| Crystal | Space group | Case | Theory | Remark | Result | measured |
|---|---|---|---|---|---|---|
| tetragonal In2CuO4 | P4/ncc | - | DFT (PBEsol) | not the ground state | formation enthalpy -1.26 eV/atom | - |
| orthorhombic Hf2CrN3 | Immm | -0.75% isotropic strain within the (001) plane | r2SCAN meta-GGA | without LO-TO splitting | highest optical phonon frequency at Γ 658 1/cm | - |
| tetragonal MgZr3 | I4/mmm | +0.75% isotropic strain within the (001) plane | HSE06 hybrid DFT | - | average Fermi velocity 2.729 10⁵ m/s; strain energy per atom 1.164 meV atom⁻¹; mean in-plane stress (negative in compression) 1.116 GPa | - |
| monoclinic ZrIr2SSe5 | Cm | - | HSE06 hybrid DFT | - | density of states within about 0.2 eV of the Fermi energy 0.363 states/eV per atom | - |
| trigonal WMoC | P-3m1 | - | WC | - | density of states within about 0.2 eV of the Fermi energy 0.485 states/eV per atom | - |
| Rb2NaRhI2Br4 | C2/m | - | DFT (PBEsol) | - | static dielectric constant 7.9 | - |
| rhombohedral ordered Mg0.5Zn0.5O | R3m | - | evGW0@r2SCAN | - | calculated E_g 4.08 eV | Mg0.5Zn0.5O (alloy): band gap = 4.5 eV (film, metastable solid solution) |
| LaCoBN | P4/nmm | - | r2SCAN meta-GGA | - | ρ_ph(300 K) in the ab plane 30.81 uOhm cm; phonon-induced electrical resistivity in the c direction at 300 K 34.29 uOhm cm; electron-phonon interaction constant lambda 0.246; electron mean free path at 300 K 11.57 nm | - |